Relaxed structures from a DFT study of the reaction SiH3N(CH3)2* → SiH2N(CH3)2* + H* on Ru/Si-terminated CsCl-type RuSi(110) precovered with 4.1 N(CH3)2 per nm²

They can include metastable forms and reference structures, such as a clean host or a free molecule. Learned potentials proposed many of the starting structures, and made any amorphous part.

A slab (C8H24N4Ru32Si32), relaxed in rev-vdW-DF2 with the first 32 atoms held:
100
Lattice="10.1525 0 0 -3.3842 9.5719 0 0 0 25" pbc="T T F"
Ru 0.846 1.196 6
Si 3.384 1.196 6
Ru 5.922 1.196 6
Si 8.46 1.196 6
Si 0 3.59 6
Ru 2.538 3.59 6
Si 5.076 3.59 6
Ru 7.614 3.59 6
Ru -0.846 5.982 6
Si 1.692 5.982 6
Ru 4.23 5.982 6
Si 6.768 5.982 6
Si -1.692 8.375 6
Ru 0.846 8.375 6
Si 3.384 8.375 6
Ru 5.922 8.375 6
Si 0 0 8.072
Ru 2.538 0 8.072
Si 5.076 0 8.072
Ru 7.614 0 8.072
Ru -0.846 2.393 8.072
Si 1.692 2.393 8.072
Ru 4.23 2.393 8.072
Si 6.768 2.393 8.072
Si -1.692 4.786 8.072
Ru 0.846 4.786 8.072
Si 3.384 4.786 8.072
Ru 5.922 4.786 8.072
Ru -2.538 7.179 8.072
Si 0 7.179 8.072
Ru 2.538 7.179 8.072
Si 5.076 7.179 8.072
Ru 2.561 3.543 10.045
Ru 7.589 3.595 10.009
Ru -0.793 6.004 10.037
Ru 0.802 1.216 10.09
Ru 5.903 1.175 10.087
Ru 4.223 6.023 10.052
Si -1.694 8.373 10.139
Ru 0.882 8.355 10.11
Ru 5.902 8.405 10.093
Si 3.41 1.208 10.202
Si 8.444 1.244 10.21
Si -0.023 3.637 10.189
Si 6.787 5.946 10.193
Si 1.733 5.978 10.246
Si 3.39 8.391 10.23
Si 5.082 3.588 10.288
Ru 2.476 0 12.087
Si 1.707 2.388 12.131
Ru 9.225 2.556 12.136
Ru -2.478 7.122 12.087
Si 5.09 7.163 12.118
Si 1.658 9.559 12.145
Ru 7.721 0.02 12.196
Ru 0.988 4.734 12.16
Ru 5.834 4.851 12.183
Si -0.031 7.105 12.211
Ru 2.498 7.236 12.238
Si -3.363 9.549 12.21
Ru 4.363 2.347 12.253
Si 6.823 2.264 12.767
Si -1.629 4.867 12.977
Si 3.381 4.774 13.101
N 7.111 1.058 14.205
N 3.77 3.363 14.291
N 3.1 6.25 14.258
H 9.126 1.63 14.502
H 5.036 0.796 14.567
H 1.813 2.578 14.577
H 5.632 4.341 14.637
H 1.132 5.554 14.602
H 5.161 6.689 14.551
H 7.456 6.91 14.629
N -1.607 5.109 14.738
C 6.002 0.529 15.016
C 8.312 1.134 15.052
C 2.763 2.68 15.12
C 1.918 6.115 15.13
C 4.197 6.813 15.062
H 2.655 9.007 15.095
H -0.34 3.497 15.189
C 4.907 3.702 15.173
H 8.662 0.125 15.33
H 4.05 7.883 15.255
H 3.107 1.669 15.399
C -2.195 6.272 15.376
H 1.502 7.103 15.395
H 5.435 2.802 15.512
C -0.922 4.275 15.7
H -1.422 6.887 15.879
H 6.049 0.947 16.038
H 8.096 1.698 15.977
H 2.571 3.254 16.046
H 4.259 6.299 16.038
H 4.547 4.237 16.07
H 2.185 5.585 16.066
H 7.212 5.975 16.143
H -0.225 4.876 16.318
H 8.52 3.792 16.401
